| crystal | space group | theory | result |
|---|---|---|---|
| La$_2$LuSi$_2$ | P4/mbm | r²SCAN | V$_{zz}$(La) 10.6 ×10²¹ V/m²; EFG asymmetry (La) 0.07; magnitude of e²qQ/h at the La site 52.7 MHz; La NQR frequency ν$_{NQR}$ (highest line) 11.3 MHz; V$_{zz}$(Lu) 15.1 ×10²¹ V/m²; EFG asymmetry (Lu) 0.00 |
| La$_6$CoCl$_{11}$ | P4$_2$/n | r2SCAN+rVV10 | V$_{zz}$(Co) 21.8 ×10²¹ V/m²; EFG asymmetry (Co) 0.14; magnitude of e²qQ/h at the Co site 221 MHz; Co NQR frequency ν$_{NQR}$ (highest line) 47.3 MHz |